Calculated properties

Crystal	Space group	System	Method	Remark	top zone-centre optical mode [cm⁻¹]
rhombohedral BaPbF6 (barium hexafluoroplumbate)	#166	-	PBEsol	without LO-TO splitting	512
tetragonal MgYSn2	#123	-	LDA	without LO-TO splitting	214
Sn5S2Te3	Cm	+2% biaxial strain in the (001) plane, other dimensions held	PBEsol	without LO-TO splitting	205
monoclinic Nb4VCrC2N4	#8	biaxial ε_∥ = -1.5%, (100) plane	PET-OMAD-S (machine-learned potential)	without LO-TO splitting	718